HSE06 ΔSCF on r2SCAN+rVV10 geometries run on amorphous Al2O3 with 7.2 OH per nm², Cl atom (bonded to Ta; accepting an H bond from O; one of 4 alike) of intact adsorbed TaCl5, coverage 0.90 per nm² (remark: not checked against measurements; one small patch, and a learned potential made the glass; the surface is metastable, as it has a lower form; a bond of the surface opens) finished: core-level Cl 2p3/2 binding-energy shift (relative to Cl bonded to Ta in gaseous TaCl5, a mean over 5 such atoms) = -2.73 eV
r2SCAN+rVV10//rev-vdW-DF2 run on CHOH adsorbed on Ir(111) precovered with 1.9 (Cp) per nm², 1.61 nm² cell (remark: the same calculation in rev-vdW-DF2 missed its lab check on clean surfaces; the layer has a lower arrangement that the search missed; the clean surface's cell may differ in width) finished: change in adsorption energy from the clean surface (positive if weaker) = 0.16 eV
LAK with a full core hole on r2SCAN geometries run on amorphous mixed oxide of indium, gallium and zinc in the atomic proportions 2:1:3, O atom (neighbours Ga at 1.82 Å (which has 4 O), Zn at 1.97 Å (4 O), In at 2.19 Å (5 O)), defect-free, melt-quenched sample 4, broadened by 1 eV, energy scale aligned to the experimental peak of ZnO (remark: not checked against measurements; a learned potential made the glass) finished: peak cross-section of the O K-edge absorption (1st of 4 peaks) = 0.90 Mb, peak cross-section of the O K-edge absorption (2nd of 4 peaks) = 0.70 Mb, peak cross-section of the O K-edge absorption (3rd of 4 peaks) = 0.37 Mb, peak cross-section of the O K-edge absorption (4th of 4 peaks) = 0.37 Mb
r²SCAN run on wurtzite GaN (P63mc), B on Ga's site next to Cd on Ga's site, charge -1, atom: B with 4 N at 1.57 to 1.71 Å, part of the defect finished: Bader charge of B (ground state) = 2.18 e
HSE06 on r2SCAN geometries run on amorphous Ga2O3, O atom (bonded to 3 Ga at 1.84 to 2.18 Å), quenched sample no. 8, free of defects (remark: such values missed their lab check; a learned potential made the glass) finished: quadrupole coupling C_Q of ¹⁷O = 5.66 MHz
r2SCAN+rVV10 run on wurtzite Al0.67Sc0.33N(0001) thin-film capacitor with its top and bottom Mo(110) electrodes shorted together, 8 cation planes thick, ordered alloy with zigzag chains of the rarer cation, bcc Mo strained to fit the film, single domain, with Mg in place of all the outermost cations at its top interface, polarized away from the top interface, at the interface that the polarization points away from (remark: not checked against measurements) finished: areal density of contacts from the film's N to the electrode's Mo = 25.3 per nm², shortest length of contacts from the film's N to the electrode's Mo = 1.88 Å, mean length of contacts from the film's N to the electrode's Mo = 2.17 Å, areal density of contacts from the film's Mg to the electrode's Mo = 28.9 per nm², shortest length of contacts from the film's Mg to the electrode's Mo = 2.66 Å, mean length of contacts from the film's Mg to the electrode's Mo = 3.05 Å
RPBE//r2SCAN+rVV10 run on niobium (110) surface, bare before adsorption, with 6.5 × 10¹⁴ N atoms/cm² adsorbed, reaction NH3(g) → N(surface) + 3/2 H2(g), surface unit cell of 0.92 nm² (remark: r2SCAN+rVV10 missed its lab check; a rebuilt layer, which a real surface needn't reach) finished: mean reaction energy (from zero up to this coverage) = -1.34 eV
HSE06 run on interstitial H near the HfO2/Ge(001) interface, 0.4 Å into the Ge from interface 2, the lower (001) face of Ge against HfO2, bonded to 1 O at charge +1, bonded to 1 O at charge -1 (remark: one site in one model; the H stays a proton, with its electrons on the stack's own atoms; its depth differs with its charge) finished: net spin moment (charge state -1) = 0.00 μB, length of the H atom's shortest bond, to O (charge state -1) = 0.974 Å, intrinsic atomic orbital (IAO) charge of the H atom (charge state -1) = 0.37 e
harmonic transition-state theory on rev-vdW-DF2 run on surface reaction N2H4(ads) → 2 NH2(ads) on Rh(111) with 1.9 preadsorbed Cp ligands per nm², 1.57 nm² surface supercell (remark: this method missed its lab check on clean surfaces' barriers; any barrier to entering the layer is left out) finished: log10 of the reaction probability per collision from the gas (300 °C, if the layer doesn't block it) = 0.0
HSE06 run on zinc-blende gallium antimonide, Sb-on-Ga antisite defect, total magnetic moment 1 μB for q = +1 and 0 μB for q = 0 finished: mass-weighted displacement ΔQ between the charge states (+1/0) = 2.16 amu^½ Å, largest displacement of an atom between the charge states (+1/0) = 0.07 Å
HSE06-D3(BJ)//r2SCAN+rVV10 run on clean bixbyite Y2O3(111), reaction Y* + GeCl4(g) → [1 Ge in Y's place, with 1 Cl adsorbed]* + YCl3(g) at a top Y atom (originally bonded to 5 O), surface unit cell of 1.94 nm² (remark: not checked against measurements) finished: reaction energy of the conversion = -0.58 eV
harmonic transition-state theory on optB88-vdW//rev-vdW-DF2 run on the reaction SiF2* → SiF* + F* on Si/Ti-terminated C54-TiSi2(131) (axes a < b < c) (remark: the same calculation in rev-vdW-DF2 missed its lab check on barriers) finished: log10 of the forward rate constant in s⁻¹ (200 °C) = 12.3, log10 of the forward rate constant in s⁻¹ (300 °C) = 12.4, log10 of the forward rate constant in s⁻¹ (400 °C) = 12.5, log10 of the backward rate constant in s⁻¹ (300 °C, per site at unit coverages) = 8.6, log10 of the reaction probability per collision from the gas (300 °C) = 0.0
PBE0-D3(BJ)/SMD//B3LYP-D4 with no outer waters run on aqueous conversion of [Ce(C2H4NO2)2(OH)(H2O)3] (dodecahedral, doublet, ligand bound by 2 amine N and 2 carboxyl O) to [Ce(C2H4NO2)2(OH)(H2O)3] (pentagonal bipyramidal, doublet, ligand bound by 1 amine N and 2 carboxyl O), ligand, in any protonation state: glycinate (remark: not checked against measurements) finished: standard Gibbs energy change at 25 °C = -3.1 kJ/mol
rev-vdW-DF2 run on NH2/NH-terminated β-Si3N4(0001) (6.0 NH2 nm⁻², 6.0 NH nm⁻²), band of the N-H stretch of hydrogen-bonded NH bonded to two B and Si (one mode per cell) at the reacting site after the step N-H* + B2H6 → N-B2H5* + H2, 1.5 nm² supercell (remark: such values missed their lab check in r2SCAN+rVV10; the product may have lower forms) finished: harmonic wavenumber = 3034 cm-1
rev-vdW-DF2 on r2SCAN+rVV10 geometries run on amorphous Zn2SiO4, reaction Si-O + HCl → Si-Cl + H-O of one molecule with one Si-O bond, at one 1.65 Å bond picked as typical, with the attacked Si bonded to 4 O, and the leaving O to 1 Si and 2 Zn at angles of 117° and 134° to the bond (remark: the same calculation in r2SCAN+rVV10 missed its lab check on reaction energies; a learned potential made the glass; other bonds change too; the search is unsure in glasses with a metal; the molecule splits at another bond first; the attacked bond doesn't fully break) finished: reaction energy (from the free gas and the empty glass, negative if favourable) = 2.52 eV
rev-vdW-DF2 run on adlayer of NiCp on Ni/Si-terminated NiSi(010) (axes b < a < c), 1.73 nm² surface supercell (remark: the surface itself rearranges; a forced packing, past saturation) finished: work function (4.0 per nm²) = 4.24 eV, mean Bader charge per adsorbate (4.0 per nm²) = -0.45 e